Simulation summary

AuAsS4 (#15) by r2SCAN -> formation enthalpy 0.0 eV/atom
CoAgRu (#25) by PET-OMat-S (machine-learned potential) -> formation enthalpy 0.4 eV/atom
Ga6FeGe2 (#189) by LDA (remark: doubtful: it includes the strain energy of another functional's geometry) -> formation enthalpy 0.0 eV/atom
BaCdBiF (P4/nmm) by SOGGA -> formation enthalpy -1.7 eV/atom